DFT results

At the HSE06+D3(BJ) level, MnFeSe2 in P-4m2 (+3% uniaxial strain along [001]) shows a theoretical E$_{g}$ of 0.00 eV.
At the r2SCAN level, Rh4Fe in R-3m shows a theoretical E$_{g}$ of 0.00 eV.
At the r²SCAN+SOC level, Pb3Zn4Se7 in Cm shows a theoretical E$_{g}$ of 1.09 eV.
According to optB88-vdW, intermetallic Nb$_{3}$Ru$_{3}$Ga$_{2}$ in R3m (lattice fixed to that of V$_{3}$Ru$_{3}$Ga$_{2}$) has a theoretical E$_{g}$ of 0.00 eV.